First-principles data

- amorphous phase of InGaZnO4 (270 K/ps quench), O atom (bonded to 1 In, 2 Ga and 1 Zn; 2.62 Å from the defect) at an O vacancy holding one H (charge +1; as H on metal; the missing O was bonded to 2 In and 1 Ga; nearest metals Ga at 1.9 Å, In at 2.3 Å, In at 2.6 Å, Zn at 2.8 Å and In at 3.1 Å): LAK on r2SCAN geometries (remark: such values missed their lab check; a learned potential made the glass) ¹⁷O C_Q 2.90 MHz